r²SCAN gives orthorhombic Ag$_{13}$In$_3$ (Amm2, orthorhombic) (+2% [100] uniaxial strain) a longest In bond length in the first coordination shell of 3.159 angstrom and a mean lateral strain ε$_{lat}$ of -0.847 %.
HSE06+D3 predicts that monoclinic InSb$_3$S$_2$Te$_4$ (Pm, monoclinic) (biaxially strained by -1% in the (001) plane) has a longest In bond length in the first coordination shell of 3.491 angstrom and an out-of-plane strain ε$_⊥$ for the (001) orientation of 1.323 %.
r²SCAN predicts that orthorhombic InB$_6$N$_4$As$_3$ (Imm2, orthorhombic) (biaxially strained by -1.6% in the (010) plane) has a longest In bond length in the first coordination shell of 2.116 angstrom and an out-of-plane strain ε$_⊥$ for the (010) orientation of 0.753 %.
r²SCAN gives SrIn2O4 (Ama2) a longest In bond length in the first coordination shell of 2.076 angstrom.
r²SCAN gives orthorhombic Fe$_6$In$_2$SnPb$_3$ (Imm2, orthorhombic) (external pressure of 9 GPa) (remark: not the ground state) a longest In bond length in the first coordination shell of 2.623 angstrom and a relative change in volume ΔV/V$_0$ of -9.339 %.
r²SCAN predicts that monoclinic V$_2$InO$_6$ (C2/m, monoclinic) (biaxially strained by +0.75% in the (001) plane) has a longest In bond length in the first coordination shell of 2.227 angstrom and an out-of-plane strain ε$_⊥$ for the (001) orientation of -0.706 %.
PBEsol gives monoclinic In$_5$BP$_6$ (C2/m, monoclinic) (external pressure of 15 GPa) a longest In bond length in the first coordination shell of 2.668 angstrom and a relative change in volume ΔV/V$_0$ of -13.92 %.
r2SCAN+D3(BJ) predicts that InGaS3 (Cmc21) (+0.5% uniaxial strain along [001]) has a longest In bond length in the first coordination shell of 2.678 angstrom and a mean lateral strain ε$_{lat}$ of -0.111 %.
r²SCAN predicts that monoclinic InNbO$_4$ (P2/c, monoclinic) (-0.8% [100] uniaxial strain) has a longest In bond length in the first coordination shell of 2.243 angstrom and a mean lateral strain ε$_{lat}$ of 0.322 %.
r²SCAN predicts that monoclinic ordered In$_{0.5}$Ga$_{0.5}$Bi (C2/m, monoclinic) (biaxially strained by +1.6% in the (001) plane) has a longest In bond length in the first coordination shell of 3.864 angstrom and an out-of-plane strain ε$_⊥$ for the (001) orientation of -1.352 %.
PBEsol predicts that In2Ga2P3Sb (Cm) (-3% biaxial strain in the (010) plane) has a longest In bond length in the first coordination shell of 2.679 angstrom and an out-of-plane strain ε$_⊥$ for the (010) orientation of 2.566 %.
r²SCAN gives BaIn2O4 (P21/m) (+1.6% biaxial strain in the (100) plane) a longest In bond length in the first coordination shell of 2.272 angstrom and an out-of-plane strain ε$_⊥$ for the (100) orientation of -1.042 %.
r²SCAN predicts that monoclinic In$_3$Al$_3$As$_4$P$_2$ (Cm, monoclinic) (external pressure of 0.5 GPa) has a longest In bond length in the first coordination shell of 2.669 angstrom and a relative change in volume ΔV/V$_0$ of -0.700 %.
HSE06 predicts that orthorhombic InGa$_4$P$_3$Sb$_2$ (Imm2, orthorhombic) (+0.8% [001] uniaxial strain) has a longest In bond length in the first coordination shell of 2.750 angstrom and a mean lateral strain ε$_{lat}$ of -0.238 %.
r²SCAN gives monoclinic Pd$_4$AuIn (C2/m, monoclinic) (biaxially strained by +1.6% in the (001) plane) a longest In bond length in the first coordination shell of 2.863 angstrom and an out-of-plane strain ε$_⊥$ for the (001) orientation of -2.114 %.
r²SCAN gives orthorhombic In$_5$N$_2$Sb$_3$ (Imm2, orthorhombic) (external pressure of 2 GPa) a longest In bond length in the first coordination shell of 3.377 angstrom and a relative change in volume ΔV/V$_0$ of -3.087 %.
PBEsol gives orthorhombic InB$_3$N$_3$P (Amm2, orthorhombic) (external pressure of 4 GPa) a longest In bond length in the first coordination shell of 2.193 angstrom and a relative change in volume ΔV/V$_0$ of -9.215 %.
r²SCAN predicts that Ta3Ir2PdGaAlIn (Pm) (+0.75% uniaxial strain along [001]) has a longest In bond length in the first coordination shell of 3.016 angstrom and a mean lateral strain ε$_{lat}$ of -0.248 %.
PBEsol gives orthorhombic In$_3$GaAs$_2$Sb$_2$ (Fmm2, orthorhombic) (biaxially strained by +0.75% in the (001) plane) a longest In bond length in the first coordination shell of 2.791 angstrom and an out-of-plane strain ε$_⊥$ for the (001) orientation of -0.807 %.
r²SCAN predicts that orthorhombic Ti$_5$In (Cmmm, orthorhombic) has a longest In bond length in the first coordination shell of 2.988 angstrom.
r²SCAN gives In2SnGeGa2Se6 (Amm2) (+2.25% biaxial strain in the (001) plane) a longest In bond length in the first coordination shell of 2.968 angstrom and an out-of-plane strain ε$_⊥$ for the (001) orientation of -2.984 %.
r²SCAN predicts that orthorhombic In$_3$B$_2$SbAs$_4$ (Imm2, orthorhombic) has a longest In bond length in the first coordination shell of 2.775 angstrom.
r²SCAN predicts that InGa3N3Sb (Cm) (-2.4% biaxial strain in the (001) plane) has a longest In bond length in the first coordination shell of 2.515 angstrom and an out-of-plane strain ε$_⊥$ for the (001) orientation of 2.776 %.
r²SCAN gives monoclinic InCrO$_2$ (C2/m, monoclinic) (biaxially strained by +0.75% in the (010) plane) a longest In bond length in the first coordination shell of 2.273 angstrom and an out-of-plane strain ε$_⊥$ for the (010) orientation of -0.408 %.